Relaxed structures from a DFT study of CH2OH adsorbed on Mo(110) precovered with 1.8 CH2CHCHCH2 per nm²

They can include metastable forms and reference structures, such as a clean host or a free molecule. Learned potentials proposed many of the starting structures, and made any amorphous part.

A slab (C9H15Mo64O), relaxed in rev-vdW-DF2 with the first 32 atoms held:
89
Lattice="10.9074 0 0 -3.6358 10.2836 0 0 0 22.5" pbc="T T F"
Mo 0 0 6
Mo 2.727 0 6
Mo 5.454 0 6
Mo 8.181 0 6
Mo -0.909 2.571 6
Mo 1.818 2.571 6
Mo 4.545 2.571 6
Mo 7.272 2.571 6
Mo -1.818 5.142 6
Mo 0.909 5.142 6
Mo 3.636 5.142 6
Mo 6.363 5.142 6
Mo -2.727 7.713 6
Mo 0 7.713 6
Mo 2.727 7.713 6
Mo 5.454 7.713 6
Mo 0.909 1.285 8.226
Mo 3.636 1.285 8.226
Mo 6.363 1.285 8.226
Mo 9.089 1.285 8.226
Mo 0 3.856 8.226
Mo 2.727 3.856 8.226
Mo 5.454 3.856 8.226
Mo 8.181 3.856 8.226
Mo -0.909 6.427 8.226
Mo 1.818 6.427 8.226
Mo 4.545 6.427 8.226
Mo 7.272 6.427 8.226
Mo -1.818 8.998 8.226
Mo 0.909 8.998 8.226
Mo 3.636 8.998 8.226
Mo 6.363 8.998 8.226
Mo 8.2 0.011 10.416
Mo 7.241 2.567 10.433
Mo 0.912 5.137 10.444
Mo 0.026 7.738 10.444
Mo 0.014 0.005 10.47
Mo 5.469 0.013 10.475
Mo 1.812 2.575 10.495
Mo 4.524 2.579 10.455
Mo 9.984 2.563 10.453
Mo -1.806 5.145 10.454
Mo 3.634 5.136 10.474
Mo 6.351 5.16 10.462
Mo -2.718 7.713 10.465
Mo 2.71 7.717 10.475
Mo 5.45 7.723 10.497
Mo -0.891 10.263 10.482
Mo 8.067 3.863 12.549
Mo 0.924 1.266 12.625
Mo 3.663 1.296 12.647
Mo 6.383 1.296 12.559
Mo 9.087 1.322 12.588
Mo 5.417 3.851 12.644
Mo -0.999 6.4 12.598
Mo 1.783 6.402 12.573
Mo -1.83 9.019 12.611
Mo 6.407 8.957 12.642
Mo -0.039 3.816 12.685
Mo 2.709 3.858 12.691
Mo 4.56 6.443 12.667
Mo 7.257 6.468 12.714
Mo 3.662 9.032 12.681
Mo 0.94 8.964 12.75
C -0.385 2.283 14.418
C 3.998 2.974 14.402
C 9.32 4.444 14.412
H 8.377 3.768 14.511
H 9.517 1.775 14.625
C -1.925 5.885 14.582
C 1.377 7.678 14.587
C 3.888 8.081 14.597
C 4.969 9.077 14.583
H 1.638 6.574 14.674
H 3.893 1.934 14.811
H 4.966 3.361 14.82
C -0.416 3.708 14.828
H 4.135 7.004 14.83
C 2.521 8.562 14.779
H 5.978 8.626 14.784
H 0.408 1.696 14.934
H 7.895 6.004 14.855
O 2.878 3.744 14.99
H 3.21 4.663 15.11
H 0.5 7.848 15.223
H 4.818 9.98 15.189
H -1.352 6.46 15.331
H 2.387 9.45 15.407
H 0.318 4.104 15.535

A slab (C9H15Mo64O), relaxed in rev-vdW-DF2 with the first 32 atoms held:
89
Lattice="10.9074 0 0 -3.6358 10.2836 0 0 0 22.5" pbc="T T F"
Mo 0 0 6
Mo 2.727 0 6
Mo 5.454 0 6
Mo 8.181 0 6
Mo -0.909 2.571 6
Mo 1.818 2.571 6
Mo 4.545 2.571 6
Mo 7.272 2.571 6
Mo -1.818 5.142 6
Mo 0.909 5.142 6
Mo 3.636 5.142 6
Mo 6.363 5.142 6
Mo -2.727 7.713 6
Mo 0 7.713 6
Mo 2.727 7.713 6
Mo 5.454 7.713 6
Mo 0.909 1.285 8.226
Mo 3.636 1.285 8.226
Mo 6.363 1.285 8.226
Mo 9.089 1.285 8.226
Mo 0 3.856 8.226
Mo 2.727 3.856 8.226
Mo 5.454 3.856 8.226
Mo 8.181 3.856 8.226
Mo -0.909 6.427 8.226
Mo 1.818 6.427 8.226
Mo 4.545 6.427 8.226
Mo 7.272 6.427 8.226
Mo -1.818 8.998 8.226
Mo 0.909 8.998 8.226
Mo 3.636 8.998 8.226
Mo 6.363 8.998 8.226
Mo 8.208 0.021 10.444
Mo 7.253 2.57 10.447
Mo 0.003 7.724 10.446
Mo 2.752 0.006 10.452
Mo 5.48 -0.001 10.475
Mo 1.821 2.567 10.479
Mo 4.544 2.588 10.46
Mo 9.992 2.568 10.482
Mo 0.886 5.138 10.469
Mo 6.322 5.142 10.459
Mo 9.066 5.139 10.452
Mo 3.628 5.151 10.456
Mo -2.708 7.71 10.456
Mo 2.739 7.695 10.469
Mo 5.455 7.729 10.472
Mo -3.62 10.273 10.473
Mo 3.613 1.201 12.638
Mo 6.289 1.315 12.628
Mo 9.153 1.284 12.591
Mo 2.709 3.845 12.63
Mo 5.45 3.842 12.578
Mo -0.014 3.868 12.616
Mo 8.191 3.857 12.632
Mo 1.804 6.397 12.597
Mo 7.16 6.439 12.564
Mo -1.839 8.941 12.642
Mo 0.89 8.984 12.635
Mo 0.907 1.357 12.653
Mo -0.943 6.386 12.709
Mo 3.657 9.032 12.678
Mo 6.432 9.055 12.68
Mo 4.46 6.46 12.761
C -1.302 4.825 14.445
C 8.413 7.004 14.44
C 2.434 1.721 14.481
H 7.454 6.351 14.531
C 6.891 0.022 14.558
C 3.098 6.46 14.614
C -2.79 8.452 14.618
C 2.667 8.958 14.588
H 8.604 4.299 14.653
H 1.971 6.361 14.715
H 6.129 0.829 14.751
H 1.35 1.567 14.764
O 2.676 3.163 14.833
C 3.575 7.828 14.783
H 1.576 8.835 14.837
C -1.336 6.248 14.856
H 7.045 8.618 14.9
H 3.635 3.215 15.048
H -0.514 4.244 14.971
H 7.791 0.194 15.165
H 2.986 1.098 15.211
H 3.54 5.693 15.26
H -2.172 9.012 15.343
H 4.448 7.997 15.425
H -0.613 6.642 15.576

A slab (C9H15Mo64O), relaxed in rev-vdW-DF2 with the first 32 atoms held:
89
Lattice="10.9074 0 0 -3.6358 10.2836 0 0 0 22.5" pbc="T T F"
Mo 0 0 6
Mo 2.727 0 6
Mo 5.454 0 6
Mo 8.181 0 6
Mo -0.909 2.571 6
Mo 1.818 2.571 6
Mo 4.545 2.571 6
Mo 7.272 2.571 6
Mo -1.818 5.142 6
Mo 0.909 5.142 6
Mo 3.636 5.142 6
Mo 6.363 5.142 6
Mo -2.727 7.713 6
Mo 0 7.713 6
Mo 2.727 7.713 6
Mo 5.454 7.713 6
Mo 0.909 1.285 8.226
Mo 3.636 1.285 8.226
Mo 6.363 1.285 8.226
Mo 9.089 1.285 8.226
Mo 0 3.856 8.226
Mo 2.727 3.856 8.226
Mo 5.454 3.856 8.226
Mo 8.181 3.856 8.226
Mo -0.909 6.427 8.226
Mo 1.818 6.427 8.226
Mo 4.545 6.427 8.226
Mo 7.272 6.427 8.226
Mo -1.818 8.998 8.226
Mo 0.909 8.998 8.226
Mo 3.636 8.998 8.226
Mo 6.363 8.998 8.226
Mo 2.71 0.005 10.441
Mo -0.9 2.595 10.434
Mo 0.016 7.736 10.432
Mo 10.889 0.021 10.473
Mo 1.828 2.572 10.472
Mo 4.555 2.558 10.482
Mo 7.279 2.561 10.454
Mo 3.646 5.129 10.46
Mo 0.908 5.15 10.476
Mo 6.368 5.151 10.453
Mo 9.058 5.16 10.458
Mo -2.728 7.726 10.467
Mo 2.735 7.691 10.456
Mo 5.474 7.694 10.487
Mo 1.802 10.28 10.482
Mo 4.523 10.281 10.472
Mo 0.898 1.247 12.634
Mo 3.639 1.276 12.642
Mo 5.418 3.803 12.606
Mo -0.029 3.882 12.578
Mo 8.118 3.872 12.585
Mo 1.868 6.395 12.602
Mo 4.539 6.405 12.611
Mo 3.627 8.935 12.589
Mo 0.831 9.032 12.559
Mo -1.873 9.053 12.59
Mo 9.105 1.285 12.69
Mo 2.691 3.849 12.681
Mo -0.9 6.448 12.655
Mo 6.373 8.986 12.656
Mo 6.444 1.186 12.762
Mo 7.287 6.37 12.773
C 3.964 2.983 14.38
C 0.433 6.646 14.527
C 9.324 0.325 14.604
C 10.404 1.327 14.595
C 7.786 5.163 14.64
C -0.636 5.638 14.638
C 3.189 10.174 14.597
H 8.117 4.085 14.732
H 3.487 9.08 14.688
C 7.948 0.81 14.772
H 0.503 0.876 14.798
H 3.862 1.949 14.804
H 4.952 3.365 14.763
C -2.015 6.108 14.775
H 1.451 6.225 14.75
H -0.376 4.603 14.948
H 5.924 9.543 14.867
O 2.874 3.768 14.997
H 3.21 4.693 15.074
H 0.291 7.587 15.079
H 5.951 0.031 15.244
H -0.651 2.227 15.207
H 6.916 5.304 15.293
H 7.805 1.68 15.426
H -2.179 7.02 15.359

A slab (C9H15Mo64O), relaxed in rev-vdW-DF2 with the first 32 atoms held:
89
Lattice="10.9074 0 0 -3.6358 10.2836 0 0 0 22.5" pbc="T T F"
Mo 0 0 6
Mo 2.727 0 6
Mo 5.454 0 6
Mo 8.181 0 6
Mo -0.909 2.571 6
Mo 1.818 2.571 6
Mo 4.545 2.571 6
Mo 7.272 2.571 6
Mo -1.818 5.142 6
Mo 0.909 5.142 6
Mo 3.636 5.142 6
Mo 6.363 5.142 6
Mo -2.727 7.713 6
Mo 0 7.713 6
Mo 2.727 7.713 6
Mo 5.454 7.713 6
Mo 0.909 1.285 8.226
Mo 3.636 1.285 8.226
Mo 6.363 1.285 8.226
Mo 9.089 1.285 8.226
Mo 0 3.856 8.226
Mo 2.727 3.856 8.226
Mo 5.454 3.856 8.226
Mo 8.181 3.856 8.226
Mo -0.909 6.427 8.226
Mo 1.818 6.427 8.226
Mo 4.545 6.427 8.226
Mo 7.272 6.427 8.226
Mo -1.818 8.998 8.226
Mo 0.909 8.998 8.226
Mo 3.636 8.998 8.226
Mo 6.363 8.998 8.226
Mo 8.197 0.009 10.434
Mo 0.016 7.742 10.431
Mo 2.732 7.692 10.43
Mo -3.632 10.279 10.447
Mo 2.718 0.015 10.464
Mo 5.465 0.003 10.484
Mo -0.898 2.564 10.469
Mo 1.796 2.587 10.509
Mo 4.534 2.582 10.476
Mo 7.248 2.55 10.461
Mo -1.806 5.114 10.462
Mo 0.916 5.148 10.467
Mo 3.64 5.143 10.46
Mo 6.356 5.138 10.461
Mo -2.706 7.708 10.468
Mo 5.451 7.71 10.487
Mo 9.096 1.214 12.557
Mo 6.299 1.295 12.643
Mo 5.456 3.834 12.613
Mo 8.135 3.834 12.584
Mo 1.89 6.433 12.568
Mo 6.423 8.936 12.621
Mo -1.848 8.974 12.627
Mo 0.924 9.031 12.581
Mo 3.615 1.233 12.658
Mo 0.912 1.296 12.658
Mo 2.681 3.902 12.671
Mo -0.92 6.437 12.67
Mo 4.639 6.4 12.652
Mo 7.269 6.42 12.658
Mo 3.663 8.987 12.705
Mo -0.101 3.89 12.752
C 7.694 0.298 14.446
C 2.282 8.053 14.447
C 2.43 1.762 14.494
C 9.463 3.835 14.591
C -1.864 6.33 14.599
C -1.279 7.68 14.581
H 8.536 1.017 14.66
H 8.332 3.76 14.689
H 1.877 7.023 14.67
C 3.743 8.034 14.686
C 4.566 9.212 14.698
H 1.359 1.544 14.781
O 2.584 3.22 14.842
C -0.942 5.197 14.756
H -2.042 8.477 14.786
H 7.967 6.195 14.879
H 6.813 0.639 15.035
H 4.212 7.078 15.001
H 1.69 8.78 15.04
H 5.621 9.096 15.015
H 3.516 3.341 15.131
H 3.02 1.18 15.23
H -1.015 3.059 15.235
H -0.38 7.841 15.189
H -0.064 5.35 15.395

A slab (C9H15Mo64O), relaxed in rev-vdW-DF2 with the first 32 atoms held:
89
Lattice="10.9074 0 0 -3.6358 10.2836 0 0 0 22.5" pbc="T T F"
Mo 0 0 6
Mo 2.727 0 6
Mo 5.454 0 6
Mo 8.181 0 6
Mo -0.909 2.571 6
Mo 1.818 2.571 6
Mo 4.545 2.571 6
Mo 7.272 2.571 6
Mo -1.818 5.142 6
Mo 0.909 5.142 6
Mo 3.636 5.142 6
Mo 6.363 5.142 6
Mo -2.727 7.713 6
Mo 0 7.713 6
Mo 2.727 7.713 6
Mo 5.454 7.713 6
Mo 0.909 1.285 8.226
Mo 3.636 1.285 8.226
Mo 6.363 1.285 8.226
Mo 9.089 1.285 8.226
Mo 0 3.856 8.226
Mo 2.727 3.856 8.226
Mo 5.454 3.856 8.226
Mo 8.181 3.856 8.226
Mo -0.909 6.427 8.226
Mo 1.818 6.427 8.226
Mo 4.545 6.427 8.226
Mo 7.272 6.427 8.226
Mo -1.818 8.998 8.226
Mo 0.909 8.998 8.226
Mo 3.636 8.998 8.226
Mo 6.363 8.998 8.226
Mo 9.051 5.136 10.444
Mo 0.04 0.01 10.45
Mo 5.478 0 10.455
Mo -0.909 2.57 10.453
Mo 1.824 2.564 10.465
Mo 4.538 2.573 10.464
Mo 7.273 2.58 10.454
Mo 0.891 5.143 10.477
Mo 3.61 5.134 10.472
Mo 6.356 5.15 10.46
Mo -2.725 7.71 10.481
Mo -0.009 7.729 10.465
Mo 2.729 7.714 10.466
Mo 5.46 7.695 10.467
Mo -0.897 10.269 10.456
Mo 4.571 10.276 10.476
Mo 6.434 1.236 12.596
Mo 0.94 1.285 12.565
Mo 3.655 1.335 12.601
Mo 9.047 1.308 12.621
Mo 0.026 3.83 12.589
Mo 5.467 3.778 12.601
Mo 8.113 3.849 12.584
Mo 1.81 6.442 12.635
Mo 4.514 6.431 12.608
Mo 0.944 9.041 12.617
Mo 2.706 3.87 12.686
Mo -0.93 6.392 12.677
Mo 7.157 6.424 12.736
Mo -1.697 8.994 12.731
Mo 3.66 9.024 12.666
Mo 6.398 9.031 12.679
C 3.98 3.038 14.396
C 9.697 0.053 14.556
C -0.508 5.104 14.559
C 0.071 6.457 14.584
C 5.851 6.495 14.609
C -0.386 8.953 14.614
C 5.454 8.998 14.613
H 4.716 6.448 14.706
H 0.737 9.063 14.737
H 8.95 0.869 14.763
H 3.87 2.011 14.821
H 4.974 3.402 14.778
H 0.247 4.299 14.754
H 1.164 6.597 14.824
C -0.848 7.575 14.775
C 6.351 7.857 14.781
H 4.368 8.897 14.881
O 2.891 3.828 15.003
H 3.199 4.764 15.047
H 10.611 0.219 15.144
H -1.407 4.937 15.169
H 6.268 5.716 15.26
H -0.849 9.714 15.255
H -1.716 7.391 15.418
H 7.231 8.012 15.416
